Formula; System; Method; Remark; Result
the reaction RuH2(PF3)4* → RuH(PF3)4* + H* on Al-terminated RuAl(100) precovered with 2.5 CH3 per nm²; 1.61 nm² cell; optB88-vdW//rev-vdW-DF2; "the same calculation in rev-vdW-DF2 missed its lab check on clean surfaces' barriers; an adsorbed state may be short-lived; only an estimate, as no saddle converged; the top lies below the separated reactants or products"; activation barrier from the adsorbed reactant -0.02 eV
bromine-passivated Ge(100)-2×1 surface with one bromine atom on each dimer atom; etch step (*Ge)2(*GeBr)GeBr + HF(g) → (*Ge)2(*GeBr)GeF + HBr(g) (HF replacing Br), 1.28 nm² slab model; rev-vdW-DF2//r²SCAN+rVV10; not checked against measurements; "adsorption energy before reaction (negative if bound) -0.22 eV; reaction energy (from the separated reactants to the separated products) 0.55 eV; reaction energy (from the separated reactants to the adsorbed products, before desorption) 0.31 eV; desorption energy of the gaseous product 0.24 eV"
acid attack by aqueous H3O⁺ on the silicon nitride model cluster SiF3-N(SiH3)2 with hydrolysis of its Si–N bond; no further explicit waters, etchant at 1 mol/L, associative path; DLPNO-CCSD(T)/CBS//B3LYP-D4 plus ωB97M-V/SMD solvation; "this method missed its lab check; with so few waters the barrier may be far off; ωB97M-V's Si-N barriers are far below those from measured etch rates"; "Gibbs energy barrier at 25 °C (largest rise from the reactants or any minimum reached first) 96.0 kJ/mol; log10 of the Eyring rate per bond in s⁻¹ (25 °C, 1 mol/L of etchant) -4.0"
O_N substitutional at a three-Ga-backed N dangling-bond site near the HfO2/GaN(0001) interface; N-face GaN(000-1)/HfO2, interface no. 2, 1.3 Å on the GaN side; HSE; one site in one model; "net spin moment (charge state 0) 0.00 μB; length of the O atom's shortest bond, to Ga (charge state 0) 1.916 Å; intrinsic atomic orbital (IAO) charge of the O atom (charge state 0) -0.75 e"